First-principles data

ScCoPtAg (space group #47) by r2SCAN+rVV10 (remark: doubtful: the cell and its end members may not have kept one structure) => mixing energy relative to ScPt2Ag and ScCo2Ag in the P4/mmm structure 10.02 meV per atom